Crystal, Case, Theory, Remark, Result
reaction Mo(PhMe)2* + O* → Mo(cyclo[C(CH2)CHCHCHCHCH])(PhMe)* + OH* on Mo(110), -, rev-vdW-DF2, this method puts whole depositions too far uphill, energy of reaction with all species adsorbed separately -2.45 eV
SiH(NMe2)3 adsorbed on bare monoclinic HfO2(-111), "coverage 0.76 per nm², intact", r2SCAN+rVV10, -, "adsorbate charge state from Bader charge analysis (net charge, electron gain negative) 0.21 e; vacuum level shift upon adsorption -0.79 eV"
amorphous In-Ga-Zn oxide (In:Ga:Zn = 1:4:1), "O atom (bonded to 3 Ga; 2.63 Å from the defect) at an O vacancy holding one H (charge +1; as H on metal; the missing O was bonded to 3 Ga; nearest metals Ga at 1.8 Å, Ga at 2.0 Å, Ga at 2.1 Å, Ga at 2.8 Å and Ga at 3.4 Å)", r2SCAN, "not checked against measurements; a learned potential made the glass; without the cell's charged background, about 0.2 eV higher per unit of positive charge; with the core hole its sign may differ", "O 1s binding energy shift in the initial-state approximation, relative to the O mean in the pristine film 0.83 eV; O 1s binding energy shift in the initial-state approximation, relative to the same atom without the defect 0.33 eV"
the aqueous cleavage of the Ga-O bond of Ga(OH)2(H2O)-OGa(OH)2(H2O) (a cluster model of Ga2O3) by H2SO4, "3 further explicit waters, etchant at 1 mol/L, its parts already together, a path on which the metal first binds the new group", ωB97M-V/C-PCM//B3LYP-D4, "this method missed its lab check; the metal has fewer neighbors than in many solids, so may react far more easily than its film; the metal may hold too few waters; ωB97M-V's barriers on metals are below measured ones; forms with a further bridge, which can be much lower, were left out", "effective activation Gibbs energy at 25 °C (maximum rise above the lowest preceding minimum, reactants included) 67.3 kJ/mol; log10 k (Eyring, per bond, k in s⁻¹, 25 °C, 1 M preassociated etchant) 1.0"
a-InGaZnO₄ obtained at a quenching rate of 270 K ps⁻¹, "In atom (bonded to 5 O; 3.97 Å from the defect) at an O vacancy (charge 0; the missing O was bonded to 1 In, 1 Ga and 2 Zn; nearest metals Ga at 1.7 Å, In at 1.8 Å, Zn at 2.5 Å, Zn at 2.6 Å and Ga at 3.4 Å)", r2SCAN, "such values missed their lab check, which had only other elements; a learned potential made the glass", ¹¹⁵In quadrupole coupling C_Q (eQV_zz/h) 193 MHz; EFG asymmetry parameter η 0.88
"hydroxylated α-Al2O3(0001), with 15.3 bridging OH per nm²", "reaction O-H* + Hf(OtBu)4 → O-Hf(OtBu)3* + tBuOH (first ligand exchange), 1.37 nm² cell", r2SCAN+rVV10, this method missed its lab check on barriers, "max(E_j − E_i) over all states i and later states j of the reaction path, including the desorbed state 0.53 eV"
"hydroxyl-terminated monoclinic-phase ZrO₂(1̄11) carrying 4.5 bridging OH groups per nm², after 1.5 OH groups per nm² were each replaced by one Cl", 1.33 nm² cell, r2SCAN+rVV10, -, number of back bonds broken in the simulation cell 0.0
bare W(110), "Cl atom (bonded to 3 W of the surface) of reacted MoO2Cl2 (split into ClMoO2 (on W) and Cl (on W)), coverage 0.88 per nm²", PBEsol ΔSCF on r2SCAN+rVV10 geometries, not checked against measurements; other products may be lower, Cl 2p3/2 XPS chemical shift referenced to Cl bonded to Mo in the free MoO₂Cl₂ molecule after addition of the adsorbate-free surface's work function -2.04 eV